Calculated properties

Within rev-vdW-DF2, the dissociation step *Si(CH₃)₂(OH) → *Si(CH₃)₂ + *OH on the (0001) facet of Ru is found to have a r(Si···O) of the scissile bond in the transition structure of 2.35 angstrom, a magnitude of the TS imaginary frequency with the slab atoms held fixed of 106 cm⁻¹, a q_Bader(ads) at the TS of -0.02 e and a zero-point energy correction to the forward activation energy of -0.05 eV.